formation of [Ge(C₃H₂O₄)(OH)₃(H₂O)]⁻ from [Ge(C₃H₃O₄)(OH)₃] and H₂O in aqueous solution with release of H⁺, ligand, in any protonation state: malonate | LC-ωPBE-D3(BJ)/SMD//B3LYP-D4 with no outer waters and a literature proton hydration energy (remark: the same calculation in ωB97M-V/SMD missed its lab check; the method's mean absolute error on like measurements is 4.1 log units) | negative base-10 logarithm of the acid dissociation constant at 25 °C: 5.8
aqueous deprotonation C₄H₅O₄⁻ → C₄H₄O₄²⁻ + H⁺, ligand, in any protonation state: succinate | r²SCAN-D4/SMD//B3LYP-D4 with no outer waters and a literature proton hydration energy (remark: the same calculation in ωB97M-V/SMD missed its lab check; the method's mean absolute error on like measurements is 3.4 log units) | negative base-10 logarithm of the acid dissociation constant at 25 °C: 9.4
protolytic equilibrium [SnCl₂(H₂O)₂] ⇌ H⁺ + [SnCl₂(OH)]⁻ + H₂O in aqueous medium | ωB97M-V/C-PCM//B3LYP-D4 with no outer waters and a literature proton hydration energy (remark: the same calculation in ωB97M-V/SMD missed its lab check) | negative base-10 logarithm of the acid dissociation constant at 25 °C: 1.0
the aqueous equilibrium [Co(C2H5O7P2)(H2O)4]⁻ ⇌ [Co(C2H4O7P2)(H2O)4]²⁻ + H⁺, ligand, in any protonation state: 1-hydroxyethane-1,1-diphosphonate | ωB97M-V/SMD//B3LYP-D4 with no outer waters and a literature proton hydration energy (remark: this method missed its lab check; the method's mean absolute error on like measurements is 4.1 log units) | negative base-10 logarithm of the acid dissociation constant at 25 °C: 9.1 | standard free energy of reaction (ΔG°_r, 25 °C): 51.8 kJ mol⁻¹